Computed values

[HSE] tetragonal Ta-Mo compound Ta4Mo5 (110) (I4/mmm), 20.3 Å film: mean density of states in a window of roughly ±0.2 eV centred on E_F = 0.572 states/eV per atom
[r2SCAN+SOC] Zr4ZnGa (P4/mcc), (101) surface, 8.2 Å film: mean density of states in a window of roughly ±0.2 eV centred on E_F = 1.092 states/eV per atom
[HSE] magnesium indium nitride (Mg2InN), film, in (11-20) orientation,, about 8 Å thick (on the ordered crystal's own axes) (remark: doubtful): mean density of states in a window of roughly ±0.2 eV centred on E_F = 0.189 states/eV per atom
[HSE] BaCaPt (P4/nmm), (100) surface, 11.8 Å film: mean density of states in a window of roughly ±0.2 eV centred on E_F = 0.469 states/eV per atom
[r²SCAN] Ca2Ni2Ge, (100) film, about 9 Å thick (on the ordered crystal's own axes), with Ba for the outermost Ca: mean density of states in a window of roughly ±0.2 eV centred on E_F = 0.613 states/eV per atom
[HSE03] rhombohedral Sc-Zr-Zn compound Sc2Zr3Zn2 (11-20) (R3m), 7.2 Å film: mean density of states in a window of roughly ±0.2 eV centred on E_F = 1.053 states/eV per atom
[r2SCAN+rVV10] orthorhombic Co-Ni compound CoNi5 (Cmmm): mean density of states in a window of roughly ±0.2 eV centred on E_F = 1.025 states/eV per atom, spin polarization near the Fermi level = -72.48 %, largest atomic spin magnetic moment = 1.983 μB
[r²SCAN] rhombohedral W-Co compound WCo (R-3m): mean density of states in a window of roughly ±0.2 eV centred on E_F = 0.765 states/eV per atom, average band velocity magnitude at E_F = 4.910 10⁵ m/s, spin polarization near the Fermi level = -8.75 %, largest atomic spin magnetic moment = 1.677 μB
[BEEF-vdW] cubic Mn-Cu-Ga compound MnCu2Ga (Fm-3m): mean density of states in a window of roughly ±0.2 eV centred on E_F = 0.324 states/eV per atom, average band velocity magnitude at E_F = 7.559 10⁵ m/s, spin polarization near the Fermi level = -0.56 %, largest atomic spin magnetic moment = 3.444 μB
[HSE] tetragonal Mg-Pd-Zn compound MgPd5Zn2 (100) (I4/mmm), 4.1 Å film: mean density of states in a window of roughly ±0.2 eV centred on E_F = 0.105 states/eV per atom
[GGA-PBEsol] trigonal vanadium palladium silver sulfide (V2PdAgS4) (P-3m1): mean density of states in a window of roughly ±0.2 eV centred on E_F = 0.373 states/eV per atom, VRH shear modulus G = 49.85 GPa, VRH Young's modulus = 130.9 GPa, elastic constant C11 = 177.4 GPa, elastic constant C12 = 50.80 GPa, elastic constant C13 = 67.12 GPa
[HSE] tetragonal hafnium silicide (Hf3Si2) (P4/mbm), (101) slab, 6.4 Å film: mean density of states in a window of roughly ±0.2 eV centred on E_F = 0.639 states/eV per atom